| crystal | system | theory | remark | result |
|---|---|---|---|---|
| amorphous SiO$_2$ surface bearing 4.1 OH groups per nm² | p-toluidine adsorbed, surface cell area 1.45 nm² | r²SCAN+rVV10 | not checked against measurements; one patch of a glass that a learned potential made; the slab has a lower form | molecular adsorption energy (negative if bound) -1.15 eV |
| In$_2$O$_3$ in the amorphous phase | In atom (bonded to 6 O; 3.53 Å from the defect) at interstitial H (charge +1; as a hydroxyl; nearest metals In at 2.6 Å, In at 2.6 Å, In at 2.8 Å, In at 2.8 Å and In at 3.5 Å) | LAK on r²SCAN geometries | such values missed their lab check, which had only other elements; a learned potential made the glass | ¹¹⁵In C_Q 143 MHz |
| a-GaZnO (Ga:Zn = 1:5) | Ga atom (neighbours O at 1.84, 1.90, 1.93, 1.93 and 2.18 Å; nearest metal Ga at 2.86 Å; 3.8 Å from the defect) at an O vacancy (charge +1; the missing O was bonded to 1 Ga and 3 Zn; nearest metals Ga at 1.7 Å, Zn at 1.9 Å, Zn at 2.5 Å, Zn at 2.7 Å and Ga at 3.2 Å) | r2SCAN | not checked against measurements; a learned potential made the glass; this method's Ga and In couplings were 30 to 70% too small in two measured radicals; the isotropic part lacks core polarization; this form is never the stable one in HSE06 | A$_{iso}$(⁶⁹Ga) 25.8 MHz; smallest-magnitude ⁶⁹Ga A-tensor principal value 23.3 MHz; gallium-69 principal hyperfine parameter A of intermediate magnitude 23.4 MHz; largest-magnitude principal component of the gallium-69 hyperfine interaction 30.7 MHz |
| short-circuited SrNbO$_3$/KNbO$_3$/SrNbO$_3$ (001) capacitor with a tetragonal P4mm film and SrO-terminated electrodes | NbO$_2$-terminated film of 17 cation planes, cubic perovskite SrNbO$_3$ electrodes coherently strained to the film, sharp interfaces, monodomain | r²SCAN+rVV10 | not checked against measurements | out-of-plane strain ε$_{zz}$ in the middle of the film (vs. bulk at the same in-plane lattice constants) -0.8 %; mean out-of-plane polar shift between the cation and anion sublattices in the bulk 0.14 Å |
| CF$_2$/TiN(111) (Ti-terminated, clean) | coverage 1.08 per nm², reacted: split into CF (on Ti) and F (on Ti), 1 C-F bond opened | vdW-DF2 | the same calculation in r2SCAN+rVV10 missed its lab check; other products may be lower | adsorption energy of the reacted state relative to the gas-phase molecule (negative if exothermic) -6.43 eV |
| Al(111) surface carrying 29.0 adsorbed fluorine atoms per nm², with no termination before adsorption | removal of one surface atom as Al(g), 0.83 nm² supercell | RPBE//r²SCAN+rVV10 | not checked against measurements; a rebuilt layer, which a real surface needn't reach; an upper bound | energy cost of removal at the easiest site found, with any ligands abstracted from the surface 6.23 eV |
| amorphous TiO2 with 4.1 OH per nm² | reaction C4H12NSi* + H2 → C4H13NSi + H* at a full inhibitor layer of bis(dimethylamino)dimethylsilane (bound by SiMe2(NMe2)2 + H* → SiC4H12N* + C2H7N; 2.0 per nm²), 1.46 nm² cell, gas at 10 Pa | transition-state theory on HSE06-D3(BJ)//r²SCAN+rVV10 | r2SCAN+rVV10 missed its lab check on layers' densities and losses; one patch of a glass that a learned potential made; the saddle covers only part of the step; with estimated vibrations | log10 of the rate constant from the adsorbed state in s⁻¹ at 250 °C -9.0 |
| the gas-phase reaction RhCp(C2Me2)(CO) → RhCp(C2Me2) + CO | C2Me2: 2-butyne | ωB97M(2)//PBE0-D3(BJ) | not checked against measurements | bond dissociation enthalpy at 298 K 122.3 kJ mol⁻¹ |